compound, symmetry, system, method, remark, result, observed
Ta2Nb2C3, "R3m, rhombohedral", -, PBEsol, -, unit-cell edge length a 3.111 Å; cell length c 30.48 Å; density 11.38 g/cc; mean nearest-neighbour (NN) spacing 2.183 Å; shortest nearest-neighbor distance 2.137 Å, -
ditantalum nitride, "P-3m1, trigonal", "(10-10) face, 5.4 Å thick layer", LDA, -, electron work function 4.25 eV, -
Hg3Zn2SeTe4, "Cm, monoclinic", "neutral zinc vacancy (next to 3 Se and 1 Te), 30 atoms per supercell, pure elements as reference", PBEsol, -, defect formation energy 1.58 eV, -
NbWO4, "Cmmm, orthorhombic", "(010) face, 10.5 Å thick layer", PBEsol, -, mean nearest-neighbour (NN) spacing 1.959 Å; z_max − z_min of the slab's atomic positions 9.933 Å; shortest nearest-neighbor distance 1.888 Å, -
TaTiO4, "Cmmm, orthorhombic", "(010) face, 6.8 Å thick layer", vdW-DF-C09, -, maximum local spin moment 0.745 μB, -
Fe4Co, "I4/m, tetragonal", "(110) face, 9.0 Å thick layer", PET-OMat-S (machine-learned potential), -, surface formation energy 2.59 J/m^2, -
Ti3Ag, "Pm-3m, cubic", "(111) face, 9.3 Å thick layer", r2SCAN, -, density of states at the Fermi level 1.757 states/eV per atom, -
rock-salt LiBr, Fm-3m, "(001) surface, 16.5 Å film", r2SCAN, -, electron affinity χ 1.17 eV, -
HfNbN2, "P3m1, trigonal", "tantalum-on-hafnium substitution, 1-in-9 replacement", PBE, -, electronic density of states near the Fermi level (within about 0.4 eV) 0.331 states/eV per atom, -
nickel monosilicide, -, "(001)-oriented film, ca. 11 Å thick", PBE, -, electron work function 4.40 eV, -
SnGe7, "P3m1, trigonal", "neutral tin on the germanium site (site 3 of 7), supercell of 32 atoms", PBEsol, -, calculated energy separation between the highest filled and lowest empty states 0.000 eV, -
selenium, "P3_121, trigonal", -, PBE+D3(BJ), -, m_h* (harmonic average over directions) 0.233 m_e, "hole mass = 1.4 m_e (trigonal, density-of-states)"
Al4Se3S, "P3m1, trigonal", "neutral sulfur vacancy, 32 atoms per supercell, pure elements as reference", PBEsol+D3(BJ), -, defect formation energy 3.98 eV, -
SnGe2Si3N8, "Pm, monoclinic", "aluminum-on-germanium substitution (site 1 of 2), 1-in-4 replacement", PBEsol, -, calculated largest eigenvalue gap in the neighborhood of the Fermi level 2.562 eV; calculated energy separation between the highest filled and lowest empty states 0.000 eV, -
Hf5CN4, "I4/m, tetragonal", -, r2SCAN, -, electronic density of states near the Fermi level (within about 0.4 eV) 0.260 states/eV per atom, -
Ga4ScAl3O12, "P1, triclinic", -, PBEsol, -, density 4.753 g/cc; mean nearest-neighbour (NN) spacing 1.836 Å; unit-cell edge length a 6.069 Å; cell parameter along the b axis 6.319 Å; cell length c 6.509 Å; mean Al–neighbor distance (4 nearest neighbors) 1.831 Å, -
TaS2, R-3m, "sheet, 2 layers", PBE+D3(BJ), -, cleaving energy 0.56 J/m^2, -
GaBNP, "R3m, rhombohedral", "(11-20) face, 6.4 Å thick layer", PET-OMAD-S+D3(BJ) (machine-learned potential), -, surface formation energy 1.84 J/m^2, -
cubic zinc(II) sulfide, -, -, r2SCAN0, -, calculated E_g 4.50 eV, "band gap = 3.8 eV (sphalerite, p-type)"
Ga2CS, "R3m, rhombohedral", "(11-20) face, 7.0 Å thick layer", PBE, -, electron affinity χ 4.20 eV, -
SnSiS2Se2, -, 2D slab, r2SCAN, -, m_h* (harmonic average over directions) 0.442 m_e; mean 2D Young's modulus 82.54 N/m, -
Sn2S2SeTe, "P3m1, trigonal", "bromine-on-sulfur substitution (site 3 of 4), 1-in-12 replacement", PBE+D3(BJ), -, unit-cell edge length a 3.829 Å; cell length c 24.22 Å; average distance from the dopant site to its 3 nearest neighbors 2.918 Å; lattice volume change on a per-atom basis 2.057 %, -
PZT 50/50, "P4mm, tetragonal", "nitrogen-on-oxygen substitution (next to 1 Zr), 1-in-24 replacement", r2SCAN, doubtful: it includes the strain energy of another functional's geometry, substitution energy E_sub 5.42 eV, -
Sr-122, "I4/mmm, tetragonal", "(101) face, 11.3 Å thick layer", PBE, doubtful, electron work function 4.32 eV, -
CrB-type ThIr, -, "cadmium-on-iridium substitution, 1-in-12 replacement", r2SCAN, -, unit-cell edge length a 3.929 Å; cell parameter along the b axis 11.45 Å; cell length c 4.251 Å; average distance from the dopant site to its 9 nearest neighbors 3.132 Å; lattice volume change on a per-atom basis 1.952 %, -
SnSi3C4, "R3m, rhombohedral", -, PBE, -, bulk modulus 182 GPa, -
D019 MoCo3, -, "iron-on-cobalt substitution, 1-in-18 replacement", PBE, -, electronic density of states near the Fermi level (within about 0.4 eV) 0.938 states/eV per atom; spin polarization around the Fermi energy -2.20 %; net spin magnetisation per cell 5.845 μB; maximum local spin moment 0.504 μB, -
MoW3Te8, "Pm, monoclinic", "neutral tungsten vacancy (site 1 of 3), 24 atoms per supercell, pure elements as reference", optB88-vdW, doubtful: it includes the strain energy of another functional's geometry, defect formation energy 1.18 eV, -
HfWO4, "Pc, monoclinic", -, MS2, doubtful: it includes the strain energy of another functional's geometry, E_form -2.63 eV per atom, -
CeAl3, Pm-3m, "(111) surface, 14.9 Å film", PBEsol, -, electron work function 3.48 eV, -
titanium(II) sulfide, -, "(10-10)-oriented film, approx. thickness 8 Å, Te instead of the outermost S", RPBE, -, electronic density of states near the Fermi level (within about 0.2 eV) 0.939 states/eV per atom; spin polarization around the Fermi energy 22.19 %; maximum local spin moment 0.529 μB, -
InAl4P3As2, "Cm, monoclinic", "(010) face, 8.0 Å thick layer", HSE06, -, electron affinity χ 3.91 eV, -